First-principles data

[rev-vdW-DF2] B in place of one Si atom in the top plane of the Ni/Si-terminated NiSi(111) surface, axes b < a < c: height of B above the clean surface's top atoms = -0.68 Å, displacement of B from the lattice site = 0.72 Å, distance from B to the nearest Ni = 2.00 Å, distance from B to the nearest Si = 2.20 Å, Bader charge of B = -0.18 e, largest displacement of a host atom = 0.17 Å
[ωB97X-D3(BJ)] the reactant complex of the gas-phase reaction HN(CH3)2 + cyclo[OSiH2OSiH2] → CH3N(CH3)SiH2OSiH2OH, singlet; second reactant: a molecular model of a siloxane ring of two Si; surface modeled: silica: Si-N distance (bond that the reaction forms) = 2.10 Å, Si-N Mayer bond order (bond that the reaction forms) = 0.48
[PBEsol on r2SCAN geometries] interstitial Cu atom in normal-density a-SiO2 generated by bond switching, charge -1, Fermi level at mid-gap, mean over cells' lowest sites (remark: not checked against measurements; the glass is a bond-switching model): solution energy (against bulk Cu) = 4.23 eV, solution energy (against a free Cu atom) = 0.16 eV
[CCSD(T) with measured sublimation enthalpies] reaction MoOCl4(g) + 5 BH3(g) → Mo(s) + 4 BH2Cl(g) + BH2OH(g) + 2 H2(g): reaction enthalpy at 298 K = -5.79 eV
[LC-ωPBE-D3(BJ)/SMD//B3LYP-D4] aqueous cleavage of the Ge-Ge bond of Ge(OGeH3)3-GeH3 (a cluster model of germanium under its native oxide) by water, 3 further explicit waters, in pure water, associative path (remark: this method missed its lab check; in ωB97M-V/SMD it lies below a neighboring minimum, so is no barrier from that side): Gibbs energy of the first transition state relative to the separated reactants (Ge-O forms and 2 H transfers, 25 °C) = 88.1 kJ/mol
[r2SCAN+rVV10] layered hexagonal AlN alloyed with Sc (50% of the cation sublattice), flat layers imposed, clamped to the wurtzite phase's (0001) plane at -1% biaxial strain, one quasi-random Al24Sc24N48 cell: mean Bader charge of Al = 2.51 e, mean Bader charge of Sc = 1.86 e, mean Bader charge of N = -2.18 e
[ωB97M-V/SMD//B3LYP-D4] Si-Ge bond oxidation in an aqueous medium with HO2⁻ as the oxidant (SiGe represented by a SiH(SiH3)2-GeH3 cluster), 3 further explicit waters, etchant at 1 mol/L, multistep oxidation (remark: this method missed its lab check; the change with temperature is unreliable; ωB97M-V's barriers for Ge and SiGe are far above those from measured etch rates): Gibbs energy barrier at 80 °C (largest rise from the reactants or any minimum reached first) = 59.4 kJ/mol, log10 of the Eyring rate per bond in s⁻¹ (80 °C, 1 mol/L of etchant) = 4.1
[PBEsol + non-self-consistent spin-orbit coupling on rescaled r2SCAN geometries] iridium (space group Fm-3m), substrate-free layer, 0.68 nm thick, parallel to the (110) plane, 5 atomic layers, 300 K, current along [1-10] (remark: not checked against measurements; functionals differ widely on its moments): ballistic conductance per width = 11.9 G₀/nm, ballistic conductance per cross-sectional area = 1.36 ×10¹⁵ S/m², ratio to the bulk's ballistic conductance per area = 0.699, ratio to the bulk's conductivity (at the same constant relaxation time) = 0.424